PBE0-D3(BJ)//ωB97X-D3(BJ) gives the gas-phase dissociative ionization e⁻ + Rh(dmae) → Rh + dmae⁺ (rearranged) + 2 e⁻ (dmae: 2-dimethylaminoethoxo) (remark: not checked against measurements; a ground state's spin is unsure; an atom's spin-orbit lowering may be too small) a 0 K thermochemical limit for the reaction of 8.04 eV.